Relaxed structures from a DFT study of the reaction In-O-H* + SiMe3(NMe2) → In-O-SiMe3* + HNMe2 (next cycle's ligand exchange; following O-H* + InMe3 → O-InMe2* + CH4 and then O-InMe2* + H2O → O-InMe(OH)* + CH4 and then O-InMe(OH)* + H2O → O-In(OH)2* + CH4; the grafted In is bonded to one O and one OH of the surface) on α-cristobalite SiO2(101) with 4.9 single silanols per nm²

They can include metastable forms, forms that only their symmetry keeps from distorting, and reference structures, such as a clean host or a free molecule. Many lattices were held, and may come from another functional. Learned potentials proposed many of the starting structures, and made any amorphous part.

A slab (3 C, 25 H, 1 In, 66 O and 33 Si atoms), relaxed in r2SCAN+rVV10 with the first 40 atoms held:
128
Lattice="12.8567 0 0 -2.0524 12.6918 0 0 0 27.5" pbc="T T F"
H 7.08 2.814 6
H 3.353 5.987 6
H -0.375 9.16 6
H 8.755 12.333 6
H 1.73 0.184 6.474
H 10.859 3.357 6.474
H 7.132 6.53 6.474
H 3.405 9.703 6.474
O 5.86 1.102 7.332
O 2.133 4.275 7.332
O 11.262 7.448 7.332
O 7.535 10.621 7.332
Si 6.589 2.542 7.355
Si 2.862 5.715 7.355
Si -0.866 8.888 7.355
Si 8.264 12.061 7.355
Si 2.254 0.294 7.843
O 9.266 0.518 7.774
Si 11.383 3.467 7.843
O 5.539 3.691 7.774
Si 7.656 6.64 7.843
O 1.812 6.864 7.774
Si 3.929 9.813 7.843
O 10.942 10.037 7.774
O 0 2.816 7.898
O 9.129 5.989 7.898
O 5.402 9.162 7.898
O 1.675 12.335 7.898
Si 5.232 0.017 8.345
O 2.383 1.84 8.29
Si 1.505 3.19 8.345
O 11.512 5.013 8.29
Si 10.634 6.363 8.345
O 7.785 8.186 8.29
Si 6.907 9.536 8.345
O 4.058 11.358 8.29
O 7.806 2.577 8.414
O 4.078 5.75 8.414
O 0.351 8.923 8.414
O 9.48 12.096 8.414
Si 1.646 8.065 8.846
Si 10.774 11.237 8.847
Si 9.108 1.72 8.852
O 10.409 2.675 8.867
Si 5.377 4.896 8.863
O 6.685 5.844 8.864
O 2.956 9.015 8.868
O -0.774 12.187 8.866
O 5.257 0.637 9.844
O 1.545 3.816 9.831
O 10.657 6.999 9.827
O 6.984 10.142 9.835
O 1.406 7.471 10.327
O 10.507 10.655 10.325
O 8.933 1.146 10.356
O 5.179 4.383 10.385
O 0.12 2.106 11.223
O 9.25 5.285 11.23
O 5.548 8.415 11.216
O 1.743 11.618 11.174
Si 4.577 0.336 11.28
Si 0.897 3.528 11.277
Si 10.009 6.718 11.273
Si 6.333 9.828 11.268
O -0.139 4.717 11.628
O 8.972 7.899 11.643
O 5.293 11.037 11.568
O 3.607 1.549 11.697
Si 1.913 7.663 11.846
Si 11.059 10.816 11.835
Si 9.428 1.337 11.887
Si 5.651 4.55 11.931
O -0.341 10.136 11.922
O 3.387 7.031 12.016
O 10.899 0.735 12.138
O 7.135 3.945 12.12
O -1.635 12.373 12.236
O 9.488 2.889 12.317
O 2.047 9.22 12.252
Si 1.163 10.588 12.307
O 5.753 0.268 12.418
Si 12.464 1.069 12.368
O 2.048 3.532 12.409
Si 8.683 4.289 12.382
O 5.731 6.092 12.426
O 11.177 6.722 12.39
Si 4.895 7.478 12.378
O 7.45 9.858 12.434
Si 5.084 12.182 12.669
O 8.372 0.504 12.809
Si 3.372 2.693 12.831
Si -0.367 5.856 12.756
O 0.901 6.861 12.823
Si 8.801 9.024 12.805
O 10.036 10.063 12.829
O 4.641 3.699 12.861
O 5.014 8.361 13.737
O 1.264 11.277 13.736
O -0.149 1.745 13.831
O 8.87 4.998 13.838
H 5.238 10.482 14.143
O 4.841 11.376 14.122
H 0.755 1.681 14.178
H 9.776 5.053 14.172
O -0.69 5.16 14.193
O 3.025 2.07 14.277
H -0.351 4.267 14.33
H 8.393 7.434 14.312
O 8.688 8.351 14.267
H 4.291 8.477 14.396
H 2.635 6.402 14.682
H 3.642 1.495 14.783
H 0.316 8.565 14.781
In 2.785 11.211 15.039
O 3.25 9.331 15.572
O 4.619 0.361 15.799
C 2.778 6.542 15.757
C 0.471 8.583 15.864
H 3.831 6.355 15.991
H 0.13 9.559 16.23
H 2.187 5.769 16.26
H -0.194 7.829 16.3
Si 2.245 8.236 16.323
H 5.332 0.68 16.36
C 2.458 8.394 18.169
H 3.497 8.217 18.462
H 2.176 9.391 18.524
H 1.834 7.671 18.702

A slab (3 C, 25 H, 1 In, 66 O and 33 Si atoms), relaxed in r2SCAN+rVV10 with the first 40 atoms held:
128
Lattice="12.8567 0 0 -2.0524 12.6918 0 0 0 27.5" pbc="T T F"
H 7.08 2.814 6
H 3.353 5.987 6
H -0.375 9.16 6
H 8.755 12.333 6
H 1.73 0.184 6.474
H 10.859 3.357 6.474
H 7.132 6.53 6.474
H 3.405 9.703 6.474
O 5.86 1.102 7.332
O 2.133 4.275 7.332
O 11.262 7.448 7.332
O 7.535 10.621 7.332
Si 6.589 2.542 7.355
Si 2.862 5.715 7.355
Si -0.866 8.888 7.355
Si 8.264 12.061 7.355
Si 2.254 0.294 7.843
O 9.266 0.518 7.774
Si 11.383 3.467 7.843
O 5.539 3.691 7.774
Si 7.656 6.64 7.843
O 1.812 6.864 7.774
Si 3.929 9.813 7.843
O 10.942 10.037 7.774
O 0 2.816 7.898
O 9.129 5.989 7.898
O 5.402 9.162 7.898
O 1.675 12.335 7.898
Si 5.232 0.017 8.345
O 2.383 1.84 8.29
Si 1.505 3.19 8.345
O 11.512 5.013 8.29
Si 10.634 6.363 8.345
O 7.785 8.186 8.29
Si 6.907 9.536 8.345
O 4.058 11.358 8.29
O 7.806 2.577 8.414
O 4.078 5.75 8.414
O 0.351 8.923 8.414
O 9.48 12.096 8.414
Si 9.109 1.722 8.85
Si 10.775 11.237 8.848
O 10.41 2.676 8.866
Si 5.377 4.897 8.863
O 6.685 5.845 8.864
Si 1.645 8.064 8.85
O 2.955 9.014 8.868
O -0.774 12.188 8.866
O 5.255 0.627 9.848
O 1.547 3.826 9.825
O 10.654 7.003 9.825
O 6.981 10.141 9.835
O 1.403 7.47 10.332
O 10.513 10.657 10.326
O 8.936 1.15 10.354
O 5.182 4.387 10.388
O 0.122 2.121 11.219
O 9.234 5.303 11.232
O 5.524 8.433 11.222
O 1.734 11.633 11.22
Si 4.577 0.346 11.289
Si 0.893 3.546 11.269
Si 10 6.732 11.27
Si 6.322 9.839 11.266
O -0.142 4.737 11.613
O 8.969 7.92 11.633
O 5.288 11.057 11.555
O 3.616 1.572 11.689
Si 11.056 10.827 11.84
Si 9.435 1.354 11.882
Si 5.648 4.567 11.934
Si 1.902 7.662 11.857
O -0.348 10.144 11.945
O 3.376 7.028 12.027
O 10.905 0.755 12.137
O 7.13 3.96 12.137
O -1.633 12.387 12.231
O 9.487 2.905 12.311
O 2.042 9.221 12.251
Si 1.157 10.584 12.339
O 5.757 0.283 12.428
Si 12.47 1.085 12.365
O 2.047 3.557 12.398
Si 8.68 4.304 12.389
O 5.728 6.111 12.424
O 11.169 6.737 12.386
Si 4.88 7.49 12.383
O 7.434 9.867 12.436
Si 5.093 12.198 12.661
O 8.384 0.514 12.801
Si 3.365 2.714 12.822
Si -0.379 5.864 12.753
O 0.89 6.866 12.84
Si 8.791 9.038 12.8
O 10.018 10.087 12.828
O 4.634 3.721 12.866
O 4.997 8.372 13.744
O -0.138 1.764 13.826
O 8.883 5.015 13.842
O 1.255 11.238 13.786
H 5.244 10.494 14.142
O 4.867 11.397 14.117
H 0.769 1.707 14.168
O -0.726 5.146 14.174
H 9.794 5.057 14.17
O 3.008 2.083 14.261
H -0.383 4.255 14.311
H 8.417 7.43 14.3
O 8.68 8.357 14.259
H 4.295 8.483 14.422
H 3.628 1.485 14.747
H 6.412 2.874 14.758
H 7.653 1.646 15.035
In 2.822 11.331 15.038
C 6.95 2.319 15.534
O 4.72 0.512 15.701
O 3.365 9.484 15.657
H 2.625 8.989 16.024
H 7.541 3.045 16.102
Si 5.764 1.399 16.637
H 4.121 3.213 16.935
H 5.229 12.193 17.182
C 4.723 2.596 17.611
C 6.692 0.226 17.756
H 5.344 3.269 18.209
H 4.038 2.078 18.287
H 7.396 0.761 18.401
H 3.961 12.359 18.409

A slab (3 C, 25 H, 1 In, 66 O and 33 Si atoms), relaxed in r2SCAN+rVV10 with the first 40 atoms held:
128
Lattice="12.8567 0 0 -2.0524 12.6918 0 0 0 27.5" pbc="T T F"
H 7.08 2.814 6
H 3.353 5.987 6
H -0.375 9.16 6
H 8.755 12.333 6
H 1.73 0.184 6.474
H 10.859 3.357 6.474
H 7.132 6.53 6.474
H 3.405 9.703 6.474
O 5.86 1.102 7.332
O 2.133 4.275 7.332
O 11.262 7.448 7.332
O 7.535 10.621 7.332
Si 6.589 2.542 7.355
Si 2.862 5.715 7.355
Si -0.866 8.888 7.355
Si 8.264 12.061 7.355
Si 2.254 0.294 7.843
O 9.266 0.518 7.774
Si 11.383 3.467 7.843
O 5.539 3.691 7.774
Si 7.656 6.64 7.843
O 1.812 6.864 7.774
Si 3.929 9.813 7.843
O 10.942 10.037 7.774
O 0 2.816 7.898
O 9.129 5.989 7.898
O 5.402 9.162 7.898
O 1.675 12.335 7.898
Si 5.232 0.017 8.345
O 2.383 1.84 8.29
Si 1.505 3.19 8.345
O 11.512 5.013 8.29
Si 10.634 6.363 8.345
O 7.785 8.186 8.29
Si 6.907 9.536 8.345
O 4.058 11.358 8.29
O 7.806 2.577 8.414
O 4.078 5.75 8.414
O 0.351 8.923 8.414
O 9.48 12.096 8.414
Si 9.108 1.718 8.856
O 10.408 2.675 8.867
Si 5.378 4.894 8.856
O 6.682 5.848 8.865
Si 1.651 8.067 8.852
O 2.956 9.02 8.865
Si 10.774 11.236 8.851
O -0.776 12.188 8.867
O 5.235 0.648 9.839
O 1.518 3.826 9.825
O 10.661 7 9.826
O 6.965 10.186 9.816
O 1.462 7.49 10.349
O 10.516 10.645 10.33
O 8.931 1.143 10.362
O 5.191 4.346 10.366
O 9.24 5.297 11.234
O 5.5 8.474 11.162
Si 6.284 9.889 11.235
O 1.7 11.677 11.211
Si 4.546 0.392 11.28
O 0.092 2.139 11.253
Si 0.864 3.566 11.273
Si 10 6.73 11.267
O -0.164 4.769 11.613
O 8.955 7.915 11.608
O 5.24 11.081 11.561
O 3.586 1.622 11.676
Si 9.41 1.333 11.9
Si 5.664 4.544 11.905
Si 1.933 7.715 11.882
Si 11.043 10.818 11.851
O -0.352 10.16 11.982
O 7.141 3.937 12.137
O 3.416 7.12 12.125
O 10.881 0.738 12.167
O -1.67 12.379 12.236
O 9.487 2.889 12.316
O 5.785 6.108 12.311
Si 4.963 7.494 12.347
O 2.042 9.277 12.269
O 5.73 0.343 12.407
Si 12.446 1.084 12.389
O 2.028 3.609 12.388
Si 8.69 4.29 12.386
O 11.156 6.764 12.398
O 7.417 9.916 12.387
Si 1.152 10.639 12.352
Si 5.028 12.214 12.681
O 8.346 0.505 12.82
Si 3.344 2.764 12.817
Si -0.374 5.905 12.751
O 0.898 6.902 12.825
Si 8.737 9.045 12.751
O 10.006 10.041 12.829
O 4.625 3.759 12.854
O 8.919 5.002 13.838
O 5.205 8.294 13.757
O 1.258 11.327 13.779
O -0.147 1.739 13.855
H 5.036 10.473 14.149
O 4.723 11.397 14.113
H 0.77 1.711 14.173
H 9.824 4.956 14.18
O -0.716 5.208 14.185
H 6.082 8.173 14.154
O 8.373 8.332 14.17
O 2.971 2.151 14.255
H 8.72 7.443 14.316
H -0.275 4.376 14.389
H 3.639 1.657 14.803
H 2.895 7.043 14.855
H 0.414 8.824 14.917
In 2.7 11.452 15.166
O 4.691 0.714 15.631
C 2.922 7.031 15.947
C 0.43 8.769 16.01
H 2.37 6.145 16.28
H 3.965 6.911 16.252
H -0.18 7.905 16.297
O 3.099 9.885 16.292
H 5.196 1.008 16.393
H -0.071 9.663 16.397
Si 2.17 8.577 16.673
C 2.116 8.442 18.534
H 1.572 7.547 18.853
H 3.126 8.383 18.952
H 1.622 9.308 18.983

A slab (3 C, 25 H, 1 In, 66 O and 33 Si atoms), relaxed in r2SCAN+rVV10 with the first 40 atoms held:
128
Lattice="12.8567 0 0 -2.0524 12.6918 0 0 0 27.5" pbc="T T F"
H 7.08 2.814 6
H 3.353 5.987 6
H -0.375 9.16 6
H 8.755 12.333 6
H 1.73 0.184 6.474
H 10.859 3.357 6.474
H 7.132 6.53 6.474
H 3.405 9.703 6.474
O 5.86 1.102 7.332
O 2.133 4.275 7.332
O 11.262 7.448 7.332
O 7.535 10.621 7.332
Si 6.589 2.542 7.355
Si 2.862 5.715 7.355
Si -0.866 8.888 7.355
Si 8.264 12.061 7.355
Si 2.254 0.294 7.843
O 9.266 0.518 7.774
Si 11.383 3.467 7.843
O 5.539 3.691 7.774
Si 7.656 6.64 7.843
O 1.812 6.864 7.774
Si 3.929 9.813 7.843
O 10.942 10.037 7.774
O 0 2.816 7.898
O 9.129 5.989 7.898
O 5.402 9.162 7.898
O 1.675 12.335 7.898
Si 5.232 0.017 8.345
O 2.383 1.84 8.29
Si 1.505 3.19 8.345
O 11.512 5.013 8.29
Si 10.634 6.363 8.345
O 7.785 8.186 8.29
Si 6.907 9.536 8.345
O 4.058 11.358 8.29
O 7.806 2.577 8.414
O 4.078 5.75 8.414
O 0.351 8.923 8.414
O 9.48 12.096 8.414
Si 1.647 8.066 8.847
Si 10.775 11.237 8.847
Si 9.109 1.721 8.851
O 10.409 2.676 8.867
Si 5.378 4.896 8.862
O 6.685 5.844 8.865
O 2.956 9.015 8.869
O -0.774 12.188 8.867
O 5.258 0.637 9.844
O 1.545 3.819 9.83
O 10.655 7.001 9.827
O 6.981 10.144 9.835
O 1.409 7.473 10.328
O 10.51 10.653 10.324
O 8.937 1.142 10.353
O 5.178 4.38 10.384
O 0.114 2.118 11.226
O 9.238 5.3 11.237
O 5.54 8.424 11.218
O 1.739 11.626 11.182
Si 4.577 0.343 11.281
Si 0.896 3.537 11.276
Si 10.005 6.728 11.276
Si 6.329 9.835 11.269
O -0.135 4.732 11.625
O 8.975 7.915 11.644
O 5.293 11.048 11.57
O 3.61 1.559 11.695
Si 1.914 7.669 11.849
Si 11.062 10.823 11.834
Si 9.434 1.344 11.882
Si 5.652 4.55 11.928
O -0.341 10.139 11.929
O 3.387 7.033 12.026
O 10.902 0.739 12.143
O 7.133 3.939 12.119
O -1.629 12.382 12.225
O 9.496 2.898 12.299
O 2.051 9.226 12.251
Si 1.163 10.591 12.312
O 5.752 0.275 12.421
Si 12.467 1.075 12.368
O 2.048 3.541 12.407
Si 8.68 4.291 12.382
O 5.738 6.095 12.416
O 11.174 6.729 12.392
Si 4.898 7.479 12.379
O 7.445 9.867 12.435
Si 5.088 12.196 12.668
O 8.374 0.52 12.807
Si 3.371 2.703 12.829
Si -0.367 5.867 12.757
O 0.898 6.874 12.828
Si 8.801 9.041 12.805
O 10.034 10.081 12.83
O 4.639 3.709 12.863
O 5.032 8.345 13.747
O 1.264 11.273 13.745
O -0.141 1.742 13.834
O 8.86 4.982 13.845
O 4.851 11.402 14.128
H 0.766 1.682 14.174
H 9.766 5.064 14.174
O -0.689 5.169 14.194
H 5.262 10.516 14.171
O 3.02 2.077 14.273
H -0.34 4.281 14.337
H 8.316 7.496 14.338
O 8.701 8.377 14.273
H 4.309 8.487 14.398
H 2.621 6.423 14.731
H 3.643 1.51 14.781
H 0.342 8.553 14.883
In 2.794 11.237 15.037
O 3.289 9.368 15.583
O 4.632 0.395 15.782
C 2.826 6.576 15.794
H 3.892 6.396 15.967
C 0.527 8.618 15.959
H 5.367 0.73 16.303
H 2.27 5.807 16.34
H 0.205 9.613 16.289
H -0.131 7.892 16.448
Si 2.314 8.273 16.37
C 2.586 8.438 18.208
H 3.635 8.268 18.468
H 2.311 9.436 18.567
H 1.981 7.715 18.765

A slab (3 C, 25 H, 1 In, 66 O and 33 Si atoms), relaxed in r2SCAN+rVV10 with the first 40 atoms held:
128
Lattice="12.8567 0 0 -2.0524 12.6918 0 0 0 27.5" pbc="T T F"
H 7.08 2.814 6
H 3.353 5.987 6
H -0.375 9.16 6
H 8.755 12.333 6
H 1.73 0.184 6.474
H 10.859 3.357 6.474
H 7.132 6.53 6.474
H 3.405 9.703 6.474
O 5.86 1.102 7.332
O 2.133 4.275 7.332
O 11.262 7.448 7.332
O 7.535 10.621 7.332
Si 6.589 2.542 7.355
Si 2.862 5.715 7.355
Si -0.866 8.888 7.355
Si 8.264 12.061 7.355
Si 2.254 0.294 7.843
O 9.266 0.518 7.774
Si 11.383 3.467 7.843
O 5.539 3.691 7.774
Si 7.656 6.64 7.843
O 1.812 6.864 7.774
Si 3.929 9.813 7.843
O 10.942 10.037 7.774
O 0 2.816 7.898
O 9.129 5.989 7.898
O 5.402 9.162 7.898
O 1.675 12.335 7.898
Si 5.232 0.017 8.345
O 2.383 1.84 8.29
Si 1.505 3.19 8.345
O 11.512 5.013 8.29
Si 10.634 6.363 8.345
O 7.785 8.186 8.29
Si 6.907 9.536 8.345
O 4.058 11.358 8.29
O 7.806 2.577 8.414
O 4.078 5.75 8.414
O 0.351 8.923 8.414
O 9.48 12.096 8.414
Si 1.644 8.063 8.849
Si 10.777 11.237 8.849
Si 9.11 1.722 8.851
O 10.409 2.677 8.866
Si 5.378 4.897 8.863
O 6.684 5.845 8.864
O 2.954 9.014 8.869
O -0.774 12.19 8.866
O 5.244 0.627 9.848
O 1.547 3.827 9.825
O 10.654 7.008 9.822
O 6.981 10.145 9.834
O 1.394 7.464 10.326
O 10.532 10.658 10.331
O 8.938 1.152 10.356
O 5.187 4.383 10.386
O 0.124 2.119 11.216
O 9.222 5.316 11.222
O 5.514 8.452 11.221
Si 4.576 0.357 11.296
Si 0.891 3.547 11.267
Si 9.998 6.74 11.266
Si 6.318 9.855 11.267
O 1.741 11.638 11.254
O -0.153 4.732 11.608
O 8.97 7.929 11.631
O 5.295 11.081 11.556
O 3.609 1.58 11.692
Si 1.899 7.649 11.849
Si 11.064 10.831 11.85
Si 9.437 1.364 11.883
Si 5.649 4.567 11.933
O 3.374 7.01 12.004
O -0.338 10.155 11.982
O 10.905 0.762 12.143
O 7.131 3.963 12.146
O 2.051 9.205 12.242
O -1.634 12.392 12.241
O 9.496 2.92 12.296
O 5.766 0.319 12.419
Si 12.471 1.09 12.368
O 2.041 3.562 12.4
Si 8.682 4.314 12.382
O 5.733 6.117 12.409
O 11.164 6.737 12.384
Si 4.871 7.487 12.362
O 7.43 9.877 12.437
Si 1.177 10.573 12.363
Si -0.386 5.86 12.749
Si 5.093 12.225 12.662
O 8.382 0.542 12.812
Si 3.362 2.724 12.826
O 0.889 6.854 12.833
Si 8.785 9.045 12.799
O 10.016 10.09 12.827
O 4.631 3.731 12.866
O 4.966 8.373 13.726
O -0.135 1.776 13.826
O 8.897 5.021 13.836
O 1.307 11.189 13.825
H 5.218 10.515 14.135
O 4.859 11.424 14.114
H 0.773 1.722 14.165
H 9.81 5.041 14.162
O -0.741 5.141 14.167
O 3.003 2.096 14.266
H -0.387 4.254 14.309
H 8.504 7.404 14.284
O 8.646 8.357 14.253
H 4.284 8.412 14.421
H 3.63 1.539 14.787
In 2.834 11.287 15.109
O 4.616 0.474 15.767
O 3.477 9.527 15.826
H 6.518 8.848 16.228
H 5.322 0.824 16.318
H 5.603 7.373 16.528
C 5.842 8.36 16.937
H 5.35 11.62 17.141
Si 4.3 9.355 17.253
H 6.396 8.203 17.868
C 4.753 11.067 17.877
H 3.863 11.661 18.118
H 2.935 7.5 18.155
C 3.21 8.502 18.497
H 2.283 9.06 18.662
H 5.351 11.012 18.792
H 3.712 8.398 19.464
